Simulation summary

Q: What does PBEsol ΔSCF on r²SCAN+rVV10 geometries give for a Mo atom (bonded to 6 F) of intact adsorbed MoF6 on bare (0001)-oriented cobalt surface (coverage 1.19 per nm²) (remark: not checked against measurements; at best metastable, as a reacted form is lower; about the mean of a spin-split line; less sure for a transition metal in a compound)?
A: The work-function-corrected Mo 3d5/2 binding energy shift vs. Mo with 6 bonded F neighbours in MoF6 vapour (Φ of the adsorbate-free surface added) is -7.73 eV.

Q: What does scalar-relativistic MP2 give for a single gas-phase pair of neutral Na and Cs atoms (lowest electronic state found, classical scattering by the repulsive part of the potential, by centre-of-mass energy) (remark: not checked against measurements; the basis may hold a barely bound electron too tightly)?
A: The momentum-transfer cross section at 3000 eV is 0.529 Å².